## C₄H₃Cl₂NS (space group P2₁/c)
rVV10 results
hole mass (harmonic mean over directions): 2.814 m_e

## C₄₆H₂₆Br₆N₈O₁₂ (space group P-1), 3 GPa
SevenNet-l3i5+D3(BJ) (machine-learned potential) results
remark: without LO-TO splitting
top optical phonon: 3354 cm-1

## Ga₇N₅P₂ (space group I-4m2)
mBEEF results
theoretical band gap: 0.00 eV

## Sc4Ta3NbO16 (space group C2)
r2SCAN meta-GGA results
lattice constant a: 9.592 Å
lattice constant b: 11.40 Å
lattice constant c: 7.029 Å
density: 6.322 g/cm³
mean distance to the nearest neighbour: 1.949 Å
β of the conventional cell: 132.9 °

## Hg₃MgS₂Se₂ (space group Cmm2)
PET-MAD-S 1.6 (machine-learned potential) results
volume: 27.0 Å³/atom

## Li₃MgO (space group Pm-3m)
DFT (PBEsol) results
lowest optical phonon at the zone centre (negative if imaginary): 159.9 cm⁻¹

## Ni6HfGe4 (space group P-6m2)
vdW-DF2 results
density of states within about 0.4 eV of the Fermi level: 0.562 states/eV per atom

## PbZn7S7Se (space group P3m1)
optB88-vdW results
volume: 22.2 Å³/atom

## LiCoC₂O₆ (space group R-3)
HSE06 hybrid DFT results
elastic constant C33: 119.6 GPa
elastic constant C44: 28.06 GPa
Poisson's ratio (Hill average): 0.226
longitudinal speed of sound in a polycrystal: 6.888 km/s
transverse speed of sound in a polycrystal: 4.098 km/s
elastic Debye temperature: 660.0 K

## FeNi9Cu2 (space group P4/mmm), +2.4% uniaxial strain along [001], other dimensions held
r2SCAN meta-GGA results
net moment: 0.73 μB/atom

## TiCo₂P₂ (space group I4/mmm), same cell size and shape as ZrCo₂P₂
r2SCAN meta-GGA results
density of states within about 0.2 eV of the Fermi level: 0.450 states/eV per atom
spin polarisation near the Fermi level: -1.21 %
largest spin moment on one atom: 0.687 μB

## CaZn₃O₄ (space group Cm)
r2SCAN meta-GGA results
theoretical smallest direct gap: 1.788 eV

## Ag₂Te₂Se (space group C2/m), -4.5% biaxial strain parallel to (001)
r2SCAN meta-GGA results
volume: 25.3 Å³/atom

## Sc₅SiSeS₃ (space group Cm), -3.6% biaxial (010) strain at constant perpendicular cell length
r2SCAN meta-GGA results
mean distance to the nearest neighbour: 2.534 Å
shortest distance from Si to its first shell of neighbours: 2.520 Å
longest distance from Si to its first shell of neighbours: 2.660 Å

## Ca2Pt2Zn (space group Immm)
MACE-MPA-0 (machine-learned potential) results
bulk modulus: 71 GPa

## PuGe (space group Pnma)
MACE-MPA-0 (machine-learned potential) results
remark: doubtful: it relaxed to a cell whose proportions differ from the given one's by over 8%
energy of formation: -0.55 eV/atom

## InBN₂ (space group P3m1), same cell size and shape as GaBN₂
DFT (PBEsol) results
mean distance to the nearest neighbour: 1.611 Å
mean distance from the In site to its 4 nearest neighbours: 1.952 Å

## Rh₃PtAl₄ (space group Pmmm)
DFT (PBEsol) results
elastic Debye temperature: 453.4 K

## Sr₃Sn₂GeF₁₈ (space group R32)
PET-MAD-S 1.6 (machine-learned potential) results
energy of formation: -3.33 eV/atom

## Ba2RuMgN (space group P4/mmm)
GAM results
elastic constant C33: 200.9 GPa
elastic constant C44: 26.24 GPa
Poisson's ratio (Hill average): 0.287
longitudinal speed of sound in a polycrystal: 3.930 km/s
transverse speed of sound in a polycrystal: 2.148 km/s
elastic Debye temperature: 236.2 K

## HfVSe₂Te₂ (space group Cm)
rVV10 results
spin polarisation near the Fermi level: 66.30 %
shear modulus (Hill average): 17.76 GPa
Young's modulus (Hill average): 45.32 GPa
largest spin moment on one atom: 1.394 μB
Poisson's ratio (Hill average): 0.276

## In₂Ge₃S₃Te₃ (space group R3m)
rVV10 results
density of states within about 0.4 eV of the Fermi level: 0.264 states/eV per atom

## CsRbRhCl₄Br₂ (space group I-4m2)
PET-OMat-S (machine-learned potential) results
remark: without LO-TO splitting
top optical phonon: 298 cm-1

## Cs₃SO₄H (space group P-43m), +2% strain applied along the [111] axis
r2SCAN meta-GGA results
hole mass (harmonic mean over directions): 0.586 m_e
energy relative to the unstrained cell: 0.612 meV/atom
uniaxial stress, positive in tension: 0.526 GPa